According to Boltzmann equation in r2SCAN, RuTe2 (space group Pa-3, #205) (temperature: 300) has a mean phonon thermal conductivity at room temperature calculated with the r2SCAN functional of 17.04 W/(m K).
At the Boltzmann equation in r2SCAN level, IrSbS (space group P2_1/c, #14) (temperature: 300) shows a mean phonon thermal conductivity at room temperature calculated with the r2SCAN functional of 24.8 W/(m K), a lattice thermal conductivity along the least conductive direction at room temperature (BTE, r2SCAN) of 22.60 W/(m K), a ratio of maximum to minimum directional lattice thermal conductivity at room temperature from the Boltzmann transport equation with the r2SCAN functional of 1.21, a r2SCAN Boltzmann-equation mean phonon linewidth relative to frequency at room temperature of 0.2 % and an off-diagonal fraction κ_OD/κ_L at room temperature (BTE, r2SCAN) of 0.0 %.